According to HSE06 hybrid DFT, a Cd interstitial defect (Cdᵢ) in diamond cubic elemental silicon (space group Fd3̄m) (net spin 1 μB at charge +1 and 0 μB at charge 0, in a metastable form at charge 0) (remark: one charge is never the lowest (negative U); such barriers missed their lab check, and real ones can be far lower) has an electron capture barrier from Marcus theory (initial charge state +1) of 1.57 eV. At the HISS level, a C substitutional on O (C_O) in monoclinic hafnium(IV) oxide (on the O site with 3 Hf neighbours at a mean 2.08 Å, net spin 0 μB at charge +6 and 1 μB at charge +5) (remark: it has rearranged away from the named sites; one charge is never the lowest (negative U); an unsure charge correction; other motions may carry the capture; such barriers missed their lab check, and real ones can be far lower) shows an electron capture barrier from Marcus theory (initial charge state +6) of 0.18 eV. According to DD-r2SCAN, a F substitutional on C (F_C) in 4H-carborundum (space group P6₃mc) (on the quasi-cubic site of C, net spin 0 μB at charge +3 and 1 μB at charge +2, in a metastable form at charge +3) (remark: one charge is never the lowest (negative U); other motions may carry the capture; such barriers missed their lab check, and real ones can be far lower) has an electron capture barrier from Marcus theory (initial charge state +3) of 0.98 eV.